Zn₃P₂S₈ (space group P3̄m1, trigonal) by DFT-r2SCAN -> E_form -0.50 eV per atom
Rb₃Ag₂CaBr₉ (space group P3̄m1, trigonal) by r2SCAN+rVV10 -> σ_abs/V for a small spherical nanoparticle in water at λ = 400–700 nm 7.9 μm²/μm³, σ_abs/V for a small spherical nanoparticle in water at λ = 700–1350 nm 22 μm²/μm³
BaSc2S4 (space group Cmcm) by DFT-r2SCAN -> d_NN(Sc–S) 2.52 Å, d_NN(Ba–S) 3.06 Å
CaZn₂(O₂)(PO₄)₂ (space group Pbcn, orthorhombic) by DFT-r2SCAN -> energy above the convex hull 35 meV per atom, cohesive energy 4.81 eV per atom, D_calc 3.20 g/cm3